Computed values

| Formula | Symmetry | Case | Theory | Remark | Result |
|---|---|---|---|---|---|
| Ca8Y(001) slab | I4/mmm | 10.9 Å film | r²SCAN+SOC | doubtful | density of states within about 0.2 eV of the Fermi energy 1.170 states/eV per atom |
| Ru4AuAl5(110) slab | P4/mmm | 8.6 Å film | r2SCAN | - | density of states within about 0.2 eV of the Fermi energy 0.592 states/eV per atom |
| CrRh3(0001) slab | P6_3/mmc | 4.2 Å film | r2SCAN | doubtful | density of states within about 0.2 eV of the Fermi energy 1.242 states/eV per atom; spin polarisation near the Fermi level 44.87 %; maximum spin magnetic moment on a single atom 3.420 μ_B |
| NbPd8 | - | (100) film, about 8 Å thick ({110} on the underlying cubic axes), with Ag for the outermost Pd | HSE06 | - | density of states within about 0.2 eV of the Fermi energy 0.326 states/eV per atom |